DFT results

When Au1 Bi2 In1 Pt3 Te1 [#156] is calculated with DFT-PBEsol, the shear modulus μ is 27 GPa and the Young's modulus is 74 GPa.
When Ba1 Cs4 K1 Ni6 O12 [#2] is calculated with r2SCAN+U, the shear modulus μ is 18 GPa and the Young's modulus is 49 GPa.
We ran r2SCAN+rVV10 on O2 Sn1 [#87] and found that its shear modulus μ is 33 GPa and its Young's modulus is 90 GPa. Experimentally, O2 Sn1 (P42/mnm) has a shear modulus of 101.7 GPa and a Young's modulus of 263 GPa (298 K).
When Li2 Mg1 Si1 Te4 [#82] is calculated with DFT (r2SCAN), the shear modulus μ is 12 GPa and the Young's modulus is 30 GPa.
When Mn3 Rb2 S4 [#72] is calculated with r2SCAN+rVV10, the shear modulus μ is 19 GPa and the Young's modulus is 47 GPa.
We ran r2SCAN+U+rVV10 on Cu1 Ni4 O5 [#2] and found that its shear modulus μ is 96 GPa and its Young's modulus is 250 GPa.
We ran DFT (r2SCAN) on Ba3 Bi1 N4 [#71] and found that its shear modulus μ is 13 GPa and its Young's modulus is 34 GPa.
We ran DFT (r2SCAN) on Ca1 In4 Se7 [#5] and found that its shear modulus μ is 9 GPa and its Young's modulus is 25 GPa.
We ran DFT (r2SCAN) on Hf3W2Si3B [P63/mcm] and found that its shear modulus μ is 136 GPa and its Young's modulus is 336 GPa.
We ran DFT (r2SCAN) on Mg1 Sb2 Zn2 [#164] and found that its shear modulus μ is 18 GPa and its Young's modulus is 48 GPa.
When I1 Nb1 Te1 [#157] is calculated with r2SCAN+rVV10, the shear modulus μ is 18 GPa and the Young's modulus is 46 GPa.
When Hg1 O3 V1 [#2] is calculated with DFT (r2SCAN), the shear modulus μ is 16 GPa and the Young's modulus is 42 GPa.